DFT results

| compound | symmetry | functional | result |
|---|---|---|---|
| Nb4S9 | R3m, no. 160 | r²SCAN+rVV10 | formation enthalpy -1.03 eV/atom |
| Sr3AsN | Pnma, no. 62 | HSE06 hybrid DFT | computed lowest direct bandgap 1.55 eV; computed E_gap with SO coupling 1.54 eV |